DFT results

When the W(CH₃)Cl₅ adsorbate on W(110) is calculated with rev-vdW-DF2 (remark: some starts fell apart, so it may be short-lived), the shortest adsorbate-surface W-W bond length is 3.20 Å, the shortest C–W bond length between adsorbate and surface is 2.67 Å, the shortest H–W bond length between adsorbate and surface is 2.12 Å, the shortest Cl–W bond length between adsorbate and surface is 2.47 Å, the d(W–C) in the adsorbate is 2.12 Å and the d(C–H) in the adsorbate is 1.14 Å.